First-principles data

Calculations on sulvanite-type NbCu3Te4 (elements: metals) with r²SCAN (remark: another defect is cheaper) yield a lowest antisite pair formation energy of 2.89 eV.
Calculations on Mg2ThSi2 (space group P4/mmm) with r²SCAN yield a lowest antisite pair formation energy of 2.79 eV.
With r²SCAN, we obtain for AlPtMgLi (space group P4/nmm) (elements: metals) a lowest antisite pair formation energy of 0.17 eV.
Calculations on ordered Mg0.5Hg0.5Se (space group Pmn21) with r2SCAN+rVV10 yield a lowest antisite pair formation energy of 0.00 eV.
With r²SCAN, we obtain for spinel MgLu2S4 a lowest antisite pair formation energy of 1.08 eV.
Calculations on ULa6O12 (space group R-3) with r²SCAN yield a lowest antisite pair formation energy of 1.53 eV.
With r²SCAN, we obtain for Fe2La2P2N (space group C2/m) a lowest antisite pair formation energy of 5.27 eV.
With r²SCAN, we obtain for InCuSeS (space group I212121) a lowest antisite pair formation energy of 0.87 eV.
Calculations on Fe7Mn6 (space group R-3m) with r²SCAN yield a lowest antisite pair formation energy of 0.33 eV.
With r²SCAN, we obtain for FeMn4Ge3 (space group P-6c2) (elements: metals) a lowest antisite pair formation energy of -0.13 eV.
Calculations on BeZnSi2N4 (space group Pc) (elements: metals) with r²SCAN yield a lowest antisite pair formation energy of 0.30 eV.
With r²SCAN, we obtain for CuAs (space group P63/mmc) a lowest antisite pair formation energy of 1.14 eV.
Calculations on TlV2Te4 (space group C2/m) with r2SCAN+rVV10 yield a lowest antisite pair formation energy of 1.79 eV.
Calculations on Fe5Sn (space group C2/m) (elements: metals) with r²SCAN yield a lowest antisite pair formation energy of 0.43 eV.
With r2SCAN+rVV10, we obtain for InScTe3 (space group R3m) (elements: metals) a lowest antisite pair formation energy of 1.28 eV.
Calculations on MgZr3N (space group Pm-3m) with r²SCAN yield a lowest antisite pair formation energy of 1.29 eV.
Calculations on Be4CdTe5 (space group I-4) (elements: metals) with r²SCAN yield a lowest antisite pair formation energy of 0.31 eV.
With r²SCAN, we obtain for RhTi7 (space group Im-3m) (elements: metals) a lowest antisite pair formation energy of -1.00 eV.
With r²SCAN, we obtain for ZrCaP2 (space group R-3m) a lowest antisite pair formation energy of 1.08 eV.
With r²SCAN, we obtain for Hf2Fe3Si (space group P63/mmc) a lowest antisite pair formation energy of 0.97 eV.
Calculations on Cu2NiCa3 (space group Pnma) with r²SCAN yield a lowest antisite pair formation energy of 0.16 eV.
With r²SCAN, we obtain for Pt2Fe (space group I4/mmm) a lowest antisite pair formation energy of 0.48 eV.
Calculations on SrMg2Sb2 (space group P-3m1) with r2SCAN+rVV10 yield a lowest antisite pair formation energy of 2.46 eV.
Calculations on CaMgGe (space group Pnma) with r²SCAN yield a lowest antisite pair formation energy of 1.24 eV.